First-principles data

gas-phase reaction NiF2 + SiH4 → NiHF + SiH3F by PBE0-D3(BJ) (remark: not checked against measurements; oxidative addition wasn't searched) → one-step enthalpic barrier at 298 K, measured from the isolated reactants -1.6 kJ/mol, single-step activation entropy from isolated reactants at T = 298 K, p = 1 bar -114 J/(mol K)
abstraction Pt(CH3)2(CO)2(g) + H(g) → Pt(CH2)(CH3)(CO)2(g) + H2(g) by PW6B95-D3(BJ)//ωB97X-D3(BJ) (remark: the same calculation in ωB97M-V missed its lab check on activation energies) → enthalpy of activation at 298 K (doublet pathway, from separated reactants) 19.9 kJ/mol
gas-phase oxidative addition Rh(EtCp)(CO) + NH3 → RhH(EtCp)(NH2)(CO) by ωB97M-V//ωB97X-D3(BJ) (remark: this method missed its lab check on activation energies) → enthalpic barrier at 298 K from infinitely separated reactants along the singlet reaction path 4.9 kJ/mol
gas-phase reaction SiMe3(NMe2) + HF → SiMe3F + HNMe2 by PBE0-D3(BJ) (remark: not checked against measurements; the barrier from the reactants' complex may be much higher) → one-step enthalpic barrier at 298 K, measured from the isolated reactants 10.0 kJ/mol, single-step activation entropy from isolated reactants at T = 298 K, p = 1 bar -152 J/(mol K)
gas-phase reaction BH2(OMe) → BH + MeOH by PBE0-D3(BJ) (remark: not checked against measurements; the saddle lies below the separated products) → single-step enthalpy barrier at 298 K 454.5 kJ/mol, single-step entropy of activation, ΔS‡, at 298 K and 1 bar 12 J/(mol K)
gas-phase reaction WF6 + SiH(OSiH3)3 → W(Si(OSiH3)3)F5 + HF, second reactant: a molecular model of a hydride; surface modeled: silica by PBE0-D3(BJ)//ωB97X-D3(BJ) (remark: not checked against measurements) → enthalpic barrier at 298 K from infinitely separated reactants along the singlet reaction path 198.7 kJ/mol
the gas-phase reaction GeMe3(NiPr2) → GeMe3(NHiPr) + propene by CCSD(T)//PBE0-D3(BJ) (remark: not checked against measurements) → single-step enthalpy barrier at 298 K 262.9 kJ/mol
gas-phase addition reaction Ru[C(CH2)3](CO)2 + N2H4 → Ru(NH2)2[C(CH2)3](CO)2, tmm: trimethylenemethane by PW6B95-D3(BJ)//ωB97X-D3(BJ) (remark: the same calculation in ωB97M-V missed its lab check on activation energies; spin-contaminated) → enthalpic barrier at 298 K from infinitely separated reactants along the singlet reaction path 173.6 kJ/mol